DFT results

Q: What does rVV10 give for Pb2ZrHfO6 (P4mm, #99) (on the lattice of Pb2ZrTiO6)?
A: The calculated band gap is 2.18 eV.

Task: estimate the LDA result for Mg2HgZnTe4 (R3m).
Answer: average volume per atom 31.8 Å³/atom